{"compound": "CH4N2O", "space_group": "Pnma", "method": "TASK", "remark": "doubtful", "average electron effective mass [mₑ]": 3.38}
{"compound": "RbLiCuAs", "space_group": "P21/m", "system": "+1% biaxial strain in the (001) plane", "method": "GLLB-SC", "average electron effective mass [mₑ]": 0.43}
{"compound": "ZnSiO3", "space_group": "Pnma", "method": "DFT-PBEsol", "average electron effective mass [mₑ]": 0.32}
{"compound": "AlB4N5", "space_group": "I-4", "method": "TASK", "average electron effective mass [mₑ]": 0.39}
{"compound": "Al5B2P5As2", "space_group": "Imm2", "method": "DFT-PBEsol", "average electron effective mass [mₑ]": 0.43}
{"compound": "tetragonal NbYO4", "space_group": "I4_1/a", "system": "(001)-plane biaxial strain: +1%", "method": "DFT-PBEsol", "average electron effective mass [mₑ]": 2.06}
{"compound": "ZnCu2SiS4", "space_group": "Pmn2_1", "system": "under uniaxial strain of +1.5% in the [010] direction", "method": "DFT (r2SCAN)", "average electron effective mass [mₑ]": 0.25}
{"compound": "CI3F", "space_group": "Pnma", "system": "at a pressure of 4.5 GPa", "method": "HSE06+D3(BJ)", "remark": "doubtful", "average electron effective mass [mₑ]": 0.99}
{"compound": "K2TlPO4", "space_group": "Imm2", "system": "+1.5% biaxial strain in the (001) plane", "method": "DFT-PBEsol", "remark": "doubtful", "average electron effective mass [mₑ]": 0.93}
{"compound": "Cd6S5Se", "space_group": "R3m", "system": "at a pressure of 0.5 GPa", "method": "BLYP+D3(BJ)", "average electron effective mass [mₑ]": 0.11}
{"compound": "PbCdTe2", "space_group": "P-4m2", "method": "WC", "average electron effective mass [mₑ]": 0.71}
{"compound": "MgSb4Te7", "space_group": "P-3m1", "method": "HLE16", "average electron effective mass [mₑ]": 0.17}